Calculated properties

Cs3Ge2Br7 [I4/mmm]
functional: r2SCAN+rVV10 shifted to the HSE06 gap
n∞: 2.32
high-frequency relative permittivity: 5.37
index of refraction at 589 nm: 2.70
birefringence Δn at long wavelengths: 0.288
refractive-index anisotropy at 589 nm: 0.590
energy at which direct absorption first reaches 1 per micrometre: 1.44 eV